When the reaction N2H4(g) → N2H3* + H* (dissociative adsorption; N2H3 goes to the Al atom and H to the N atom) at two bonded surface atoms (bare Al and bare N) on clean AlN(10-10) (1.23 nm² cell) is calculated with transition-state theory on rev-vdW-DF2//r2SCAN+rVV10 (remark: r2SCAN+rVV10 missed its lab check on barriers), the log10 of the rate constant in s⁻¹ from the adsorbed state at 1100 °C is 11.6, the log10 of the rate constant in s⁻¹ from the adsorbed state at 1350 °C is 11.9 and the log10 of the rate constant in s⁻¹ from the adsorbed state at 1600 °C is 12.0.
We ran HSE06 on Cr in an interstitial position (Cr_i) in GaN (remark: a lower state may be missing; less sure for a partly filled d or f shell; the host's gap may be too narrow; this method missed its lab check) and found that its transition level ε(3+/2+) measured from the VBM is 1.37 eV, its transition level ε(3+/2+) measured down from the CBM is 1.85 eV, its transition level ε(2+/+) measured from the VBM is 2.43 eV, its transition level ε(2+/+) measured down from the CBM is 0.79 eV, its transition level ε(+/0) measured from the VBM is 3.03 eV and its transition level ε(+/0) measured down from the CBM is 0.19 eV.